magnesium oxide (MgO) (Fm-3m), nearest-neighbor Sc_Mg–F_O pair, charge 0, spin 1, about Cs symmetry, nucleus: F with 3 Mg at 1.95 to 1.98 Å and 1 Sc at 2.34 Å, part of the defect, 2.34 Å from the atom with the most spin
functional: DD-PBE0 on HSE06 geometries
remark: the ground state is unsure
isotropic ¹⁹F hyperfine coupling a: 712 MHz
axial ¹⁹F hyperfine coupling b (A∥ = a + 2b): 33.5 MHz
net spin on the atom (in its Voronoi cell): 0.170 electrons

decomposition of Al(CH3)2Cl* to Al(CH3)Cl* + CH3* on CH3-covered Al/Sc-terminated Al3Sc(111) at 8.6 CH3/nm², in-plane cell area 1.16 nm²
functional: r²SCAN+rVV10//rev-vdW-DF2
remark: the same calculation in rev-vdW-DF2 missed its lab check on clean surfaces' barriers; it binds differently on the clean surface
energy of the transition state less that on the clean surface, both relative to the gas: 2.61 eV

adsorbed Ru monomer on compressively strained Au(111) (3%, biaxial)
functional: transition-state theory on r²SCAN+rVV10
remark: not checked against measurements
rate per path of hopping in the easiest direction (25 °C): 4.7e+10 s⁻¹
rate per path of hopping in the easiest direction (100 °C): 1.1e+11 s⁻¹

trinickel aluminide (Ni3Al) (Pm-3m), point defect N_i, P_NH3 = P_H2 = 1 bar, solid solution only, compounds not considered
functional: PBEsol on rescaled r²SCAN geometries
remark: not checked against measurements; run without spin, though r2SCAN would give the crystal moments
log10 of the solubility in N atoms per host atom (100 °C): -3.3

hydroxylated rutile SnO2(110) with 4.7 terminal and 4.7 bridging OH groups per nm², reaction O-H* + SnH4 → O-SnH3* + H2 (first ligand exchange), A = 1.29 nm² per surface cell
functional: RPBE//r²SCAN+rVV10
remark: not checked against measurements; sensitive to the slab's thickness
adsorption energy before reaction (negative if bound): 0.19 eV
reaction energy (from the separated reactants to the separated products): 0.21 eV
reaction energy (from the separated reactants to the separated products, at the best site found): 0.21 eV
reaction energy (from the separated reactants to the adsorbed products, before desorption): 0.23 eV
desorption energy of the gaseous product: -0.02 eV

monoclinic (P21/c) ZrO2 with Ga on 6.25% of the cation sites and compensating vacancies on 1.56% of the O sites, clamped to the polar phase's (001) plane at +1% biaxial strain, in its own lowest orientation, one quasi-random Zr30Ga2O63 cell
functional: r²SCAN+rVV10
mean bond length of Ga: 1.972 Å

monoclinic hafnium oxide (P2_1/c), nearest-neighbor Ti_Hf–S_O pair, charge -1, spin 1/2, on the O site with 3 Hf at a mean 2.08 Å, about C1 symmetry, nucleus: O with 1 Ti at 2.12 Å and 3 Hf at 2.14 to 2.25 Å, 2.12 Å from the atom with the most spin
functional: HSE
principal ¹⁷O hyperfine value (smallest in size): -2.70 MHz
principal ¹⁷O hyperfine value (middle in size): 3.32 MHz
principal ¹⁷O hyperfine value (largest in size): 4.06 MHz
core-polarization part of the isotropic ¹⁷O hyperfine coupling: 0.47 MHz

bare NiAl(110), ordered monolayer of the phosphonic acid C10H6F17O3P (R-PO(OH)2 → RPO3* + H2, R = 1H,1H,2H,2H-perfluorodecyl), 2.89 molecules per nm², 1 per cell
functional: rev-vdW-DF2
remark: this kind of calculation missed its lab check; such tilts were far too large
tilt of the tails from the surface normal: 48 degrees